Simulation summary

compound; symmetry; case; functional; result
intermetallic SrZnIn2Sn (100) surface; I4mm, No. 107; 7.1 Å thick; hybrid DFT (HSE06); calculated band gap 0.0 eV
HfZr2Ga2; P4/mbm; Sn substituting for Ga, 1 in 12; vdW-DF3-opt1; density of states within about 0.4 eV of the Fermi energy 1.005 states/eV per atom
calcium cobalt antimonide CaCo2Sb2; I4/mmm, No. 139; (101) surface, 11.8 Å thick; hybrid DFT (HSE06); net magnetization 0.7 μ_B/atom
intermetallic LaTi2Ga4; -; (100) thin film, ca. 14 Å thick, in the ordered crystal's own setting, outermost Ga sites occupied by Al; DFT (r2SCAN); vacuum work function 4.3 eV